Compound  Symmetry  Functional  Remark  Energy of mixing from K2ThI6 and K2ThBr6 in the P-31m structure [meV/atom]
K2ThI2Br4  C2/m  rVV10  doubtful: the cell and its end members may not have kept one structure  0.873